When C at the coincidence boundary between Rh (111) and Ti (0001) (solute coverage 1 atom per 1.00 nm², 16:13 coincidence cell, 13.9° rotation, Ti strained 1.6% and 1.6%) is calculated with r2SCAN (remark: this method missed its lab check; an idealized interface, with no sites tried inside the Ti; a lower structure may exist; the conductor would break within itself first), the free-surface minus interface segregation energy per solute atom (Rice-Wang, negative = embrittling), with the solute on the Rh fracture surface is -0.15 eV and the ΔW_sep (solute on the Rh fracture surface) is -0.02 J/m2.